Computed values

PBEsol on HSE06 geometries gives the In–Fe complex (InGa–FeGa) in wurtzite GaN (space group P6_3mc) (charge 0, spin 5/2, about Cs symmetry, nucleus: Ga with 4 N at 1.94 to 1.95 Å, 3.17 Å from the atom with the most spin, mean of 2 alike) (remark: the isotropic part lacks core polarization) an isotropic hyperfine parameter a(⁶⁹Ga) of 9.74 MHz and a b(⁶⁹Ga) (axial hf term, A∥ = a + 2b) of 1.15 MHz.